Q: What does hybrid DFT (HSE06) give for the Pt$_{i}$ defect in 4H-silicon carbide (total spin moment of 0 μB in the 0 charge state and 1 μB in the -1 charge state) (remark: such energies were too low in their lab check)?
A: The vertical photoionisation energy for electron release from charge state -1 is 1.05 eV and the E$_{em}$ for hole capture at q = -1 (vertical, if radiative) is 2.09 eV.

Task: estimate the hybrid DFT (HSE06) result for the Cr$_{Al}$ defect in α-alumina (R$\bar{3}$c, rhombohedral) (total spin moment of 4 μB in the -1 charge state and 5 μB in the -2 charge state) (remark: such energies were too low in their lab check).
Answer: vertical photoionisation energy for electron release from charge state -2 2.19 eV and E$_{em}$ for hole capture at q = -2 (vertical, if radiative) 5.92 eV

Task: estimate the DFT (r2SCAN) result for the S$_{O}$ defect in baddeleyite-type hafnium oxide (O site with 3 Hf ligands, mean bond length 2.08 Å, net spin moment 0 μB when the charge is 0 and 1 μB when it is -1) (remark: one charge would lose its carrier to a band; such energies were too low in their lab check).
Answer: vertical photoionisation energy for electron release from charge state -1 0.38 eV

Q: What does DD-r2SCAN give for the Te$_{Si}$-V$_{Si}$ complex in c-silicon (total spin moment of 2 μB in the 0 charge state and 1 μB in the -1 charge state) (remark: the spin is unsure; such values missed their lab check)?
A: The vertical photoionisation energy for electron release from charge state -1 is 0.37 eV, the E$_{em}$ for hole capture at q = -1 (vertical, if radiative) is 0.77 eV and the Franck-Condon photoionization energy for hole release from charge 0 is 1.13 eV.

Task: estimate the hybrid DFT (HSE06) result for a vacancy of O next to a vacancy of Si in alpha-quartz SiO2 (P3221) (net spin 0 μB at charge 0 and 1 μB at charge -1, in a metastable form at charge -1) (remark: a lower electronic state was found; such energies were too low in their lab check).
Answer: vertical photoionisation energy for electron release from charge state -1 7.14 eV and E$_{em}$ for hole capture at q = -1 (vertical, if radiative) 0.68 eV

Q: What does HISS give for the Cr$_{Zr}$ defect in m-zirconia (total spin moment of 0 μB in the +2 charge state and 1 μB in the +1 charge state) (remark: the same atoms are lower as another defect; the spin is unsure; a lower electronic state was found; the host also self-traps holes; such values missed their lab check)?
A: The Franck-Condon photoionization energy for hole release from charge +2 is 1.84 eV.

Task: estimate the hybrid DFT (HSE06) result for the Mg$_{Hf}$ defect in ordered Hf$_{0.5}$Zr$_{0.5}$O$_{2}$ (Pc, monoclinic) (total spin moment of 1 μB in the -1 charge state and 0 μB in the -2 charge state) (remark: one charge is never the lowest (negative U); the host also self-traps holes; such energies were too low in their lab check).
Answer: Franck-Condon photoionization energy for hole release from charge -1 2.51 eV

Q: What does HISS give for the Os$_{Si}$ defect in β-silicon nitride (net spin moment: 2 μB for charge -4, 1 μB for charge -5, metastable defect configuration for charge -5) (remark: one charge is never the lowest (negative U); the spin is unsure; an unsure charge correction; such values missed their lab check)?
A: The vertical photoionisation energy for electron release from charge state -5 is 1.59 eV and the E$_{em}$ for hole capture at q = -5 (vertical, if radiative) is 5.04 eV.

Q: What does hybrid DFT (HSE06) give for the V$_{N}$ defect in wurtzite gallium nitride (total spin moment of 0 μB in the +1 charge state and 1 μB in the 0 charge state) (remark: such energies were too low in their lab check)?
A: The vertical photoionisation energy for electron release from charge state 0 is 0.90 eV and the E$_{em}$ for hole capture at q = 0 (vertical, if radiative) is 2.31 eV.

Q: What does DD-r2SCAN give for the Fe$_{Si}$ defect in zinc blende Si$_{0.5}$Ge$_{0.5}$ (F$\bar{4}$3m, cubic) (ordered-alloy cell, N↑ − N↓ equivalent to 5 μB with defect charge -1 and 4 μB with defect charge -2) (remark: such values missed their lab check)?
A: The vertical photoionisation energy for electron release from charge state -2 is 0.12 eV, the E$_{em}$ for hole capture at q = -2 (vertical, if radiative) is 0.98 eV and the Franck-Condon photoionization energy for hole release from charge -1 is 1.06 eV.

Q: What does HISS give for technetium incorporated on the gallium sublattice in indium gallium zinc oxide InGaZnO4 (P2/m) (with its cations ordered, net spin 3 μB at charge +1 and 4 μB at charge 0) (remark: such values missed their lab check)?
A: The vertical photoionisation energy for electron release from charge state 0 is 2.53 eV and the E$_{em}$ for hole capture at q = 0 (vertical, if radiative) is 1.51 eV.